Calculated properties

| Formula | System | Method | Remark | Mg 2p core-level energy below the GaAs valence band maximum, with one-point calibration to experiment [eV] |
|---|---|---|---|---|
| Al2O3 on gallium-terminated (001) GaAs | added Mg atom (bonded to 3 O at 1.94 to 2.02 Å and 1 As at 2.48 Å; 0.2 Å into the amorphous Al2O3 from the interface) at a Ga dangling bond (backed by two As and one O) with Mg in place of the Ga (charge +2; 0.2 Å into the amorphous Al2O3 from the interface) in a stack | r2SCAN ΔSCF on HSE06 geometries | atoms' shifts narrowly missed their lab check; one small model of the interface; includes a wider rearrangement of the stack; atoms move off their sites; the defect has rebonded away from its first site | 49.95 |